Simulation summary

## Nb2Te3 (#11)
PET-OMAD-S (machine-learned potential) results
isotropic shear modulus μ (Hill approximation): 35.92 GPa
Young's modulus E in the Hill approximation: 91.58 GPa
ν (Hill average): 0.275
longitudinal sound speed in the polycrystalline material: 3.818 km/s
shear sound speed (polycrystalline): 2.127 km/s
Debye temperature derived from elastic moduli: 245.2 K

## PdNi6 (#166)
MEAM (force field) results
isotropic shear modulus μ (Hill approximation): 81.80 GPa
Young's modulus E in the Hill approximation: 214.3 GPa
stiffness matrix element C11: 325.7 GPa
stiffness matrix element C12: 135.0 GPa
stiffness matrix element C13: 109.1 GPa
stiffness matrix element C33: 330.8 GPa

## Ti3Pd7 (C2/m)
PET-OMAD-S (machine-learned potential) results
isotropic shear modulus μ (Hill approximation): 82.50 GPa
Young's modulus E in the Hill approximation: 215.0 GPa
ν (Hill average): 0.303
longitudinal sound speed in the polycrystalline material: 5.377 km/s
shear sound speed (polycrystalline): 2.859 km/s
Debye temperature derived from elastic moduli: 389.0 K

## Au7CdAg2 (#12)
PET-MAD-S 1.6 (machine-learned potential) results
isotropic shear modulus μ (Hill approximation): 22.99 GPa
Young's modulus E in the Hill approximation: 64.34 GPa
maximum phonon frequency at Γ (simulation cell): 139.9 1/cm
ΔH_mix relative to Au7Ag3 (C2/m) and Au7Cd3 (C2/m): -11.78 meV atom⁻¹
ν (Hill average): 0.399
longitudinal sound speed in the polycrystalline material: 2.942 km/s

## ordered Ta0.75Nb0.25P (#44)
PET-OMat-S (machine-learned potential) results
isotropic shear modulus μ (Hill approximation): 124.6 GPa
Young's modulus E in the Hill approximation: 308.6 GPa
ν (Hill average): 0.239
longitudinal sound speed in the polycrystalline material: 6.068 km/s
shear sound speed (polycrystalline): 3.555 km/s
Debye temperature derived from elastic moduli: 465.7 K

## PdNiP (#129)
MACE-MPA-0 (machine-learned potential) results
remark: doubtful: the cell is unstable against strain in DFT
isotropic shear modulus μ (Hill approximation): 26.18 GPa
Young's modulus E in the Hill approximation: 73.95 GPa
stiffness matrix element C11: 154.3 GPa
stiffness matrix element C12: 122.2 GPa
stiffness matrix element C13: 115.5 GPa
stiffness matrix element C33: 303.1 GPa

## Sc6Ge2PTe3 (#12)
PET-OMAD-S (machine-learned potential) results
isotropic shear modulus μ (Hill approximation): 52.17 GPa
Young's modulus E in the Hill approximation: 127.1 GPa
ν (Hill average): 0.218
longitudinal sound speed in the polycrystalline material: 5.277 km/s
shear sound speed (polycrystalline): 3.168 km/s
Debye temperature derived from elastic moduli: 372.0 K

## Y2Sc2In2O (#139)
MACE-MPA-0 (machine-learned potential) results
isotropic shear modulus μ (Hill approximation): 39.07 GPa
Young's modulus E in the Hill approximation: 97.43 GPa
stiffness matrix element C11: 111.7 GPa
stiffness matrix element C12: 57.01 GPa
stiffness matrix element C13: 33.53 GPa
stiffness matrix element C33: 108.8 GPa

## SrSiV2O8 (#147)
GAM results
remark: doubtful: the cell is unstable against strain in DFT
isotropic shear modulus μ (Hill approximation): 39.99 GPa
Young's modulus E in the Hill approximation: 103.9 GPa
stiffness matrix element C11: 165.5 GPa
stiffness matrix element C12: 84.17 GPa
stiffness matrix element C13: 46.14 GPa
stiffness matrix element C33: 117.8 GPa

## ordered Ru2Si0.25Ge0.75 (#6)
PET-OMat-S (machine-learned potential) results
isotropic shear modulus μ (Hill approximation): 91.55 GPa
Young's modulus E in the Hill approximation: 243.0 GPa
maximum phonon frequency at Γ (simulation cell): 344.0 1/cm
ΔH_mix relative to Ru2Si (Pnma) and Ru2Ge (Pnma): 3.378 meV atom⁻¹
ν (Hill average): 0.327
longitudinal sound speed in the polycrystalline material: 5.814 km/s

## Y2Ni2Cu3 (#12)
SevenNet-l3i5 (machine-learned potential) results
isotropic shear modulus μ (Hill approximation): 25.18 GPa
Young's modulus E in the Hill approximation: 68.73 GPa
ν (Hill average): 0.365
longitudinal sound speed in the polycrystalline material: 4.100 km/s
shear sound speed (polycrystalline): 1.891 km/s
Debye temperature derived from elastic moduli: 249.8 K

## Ag2HPS4 (#1)
PET-OMat-S (machine-learned potential) results
isotropic shear modulus μ (Hill approximation): 9.87 GPa
Young's modulus E in the Hill approximation: 25.37 GPa
ν (Hill average): 0.285
longitudinal sound speed in the polycrystalline material: 2.972 km/s
shear sound speed (polycrystalline): 1.629 km/s
Debye temperature derived from elastic moduli: 196.1 K